r²SCAN+rVV10 gives a film of Au(111) on polar orthorhombic hafnia-structured HfO2(110) an interface distance d_int of 2.34 Å. r²SCAN+rVV10 gives a film of TiAl(101) on CaF2(110) an interface distance d_int of 2.16 Å. r²SCAN+rVV10 predicts that Ag(111) on Ga2O3(010) (β-gallia structure) has an interface distance d_int of 2.14 Å. r²SCAN+rVV10 gives a film of Ir(111) on TiO2-terminated SrTiO3(001) an interface distance d_int of 2.15 Å. r²SCAN+rVV10 gives a film of Rh(001) on BaO-terminated BaSnO3(001) an interface distance d_int of 2.36 Å. r²SCAN+rVV10 predicts that a film of Ag(111) on BeAl2O4(100) has an interface distance d_int of 2.14 Å. r²SCAN+rVV10 gives a film of Sn(100) on HfC(110) an interface distance d_int of 2.27 Å. r²SCAN+rVV10 predicts that Ag(111) on ZrO2-ended BaZrO3(001) (cubic perovskite structure) has an interface distance d_int of 2.64 Å. r²SCAN+rVV10 predicts that a film of Pd(111) on polar orthorhombic hafnia-structured HfO2(210) has an interface distance d_int of 1.91 Å. r²SCAN+rVV10 predicts that a film of Ni(111) on CaF2(110) has an interface distance d_int of 2.28 Å. r²SCAN+rVV10 predicts that a film of Au(111) on LaAlO3(11−20) has an interface distance d_int of 2.24 Å. r²SCAN+rVV10 gives Re(0001) on Nb2O5(100) (B-type pentoxide structure) an interface distance d_int of 1.46 Å. r²SCAN+rVV10 predicts that a film of Mg(0001) on NaF(001) has an interface distance d_int of 2.68 Å. r²SCAN+rVV10 predicts that Pd(001) on LiNbO3(11−20) (lithium niobate structure) has an interface distance d_int of 1.90 Å. r²SCAN+rVV10 gives a film of Ir(001) on corundum-structured Ga2O3(0001) an interface distance d_int of 2.07 Å. r²SCAN+rVV10 gives a film of W(110) on ZnO(11−20) an interface distance d_int of 1.74 Å.